Simulation summary

Q: What does PBE give for Nd3CoNi2Ga3 [P-62m]?
A: The K0 is 82 GPa.

Task: estimate the r2SCANh result for perovskite rubidium manganese fluoride.
Answer: calculated lowest direct bandgap 5.06 eV and density ρ 4.36 g cm⁻³
As measured, RbMnF3 (Pm-3m) has a density of 4.317 g/cm³ (cubic perovskite, 300 K, X-ray density).

Task: estimate the r²SCAN result for Sc2VMo2C5 [P63/mmc].
Answer: mean atomic volume 10.7 Å³/atom

Task: estimate the HSE06 result for BaPt(CN)4 [P4/mmm].
Answer: calculated energy band gap 3.63 eV

Q: What does r²SCAN give for Cu3Au2O6 [C2]?
A: The maximum altermagnetic splitting ΔE_max is 0.29 eV, the mean altermagnetic spin-splitting energy ⟨ΔE⟩ is 0.050 eV and the energy of the lowest non-altermagnetic order relative to the lowest altermagnetic order is 0.5 meV per magnetic atom.

Q: What does r2SCAN+rVV10 give for Cs3Cr4O12 [R3]?
A: The calculated energy band gap is 2.16 eV.

Task: estimate the r2SCAN+rVV10 result for Ho2PoS2 [Immm].
Answer: density ρ 6.66 g cm⁻³ and formation energy ΔEcp relative to the most competing phases 20 meV per atom

Q: What does r2SCAN+rVV10 give for TlZn3GaO6 [R3m]?
A: The density ρ is 7.12 g cm⁻³, the formation energy ΔEcp relative to the most competing phases is 29 meV per atom and the cohesive energy Ec is 4.08 eV/atom.